We ran r²SCAN on the (110) surface of HfRh3B (Pm-3m) (ending in 2 Rh over HfRhB) and found that its work function φ is 3.95 eV.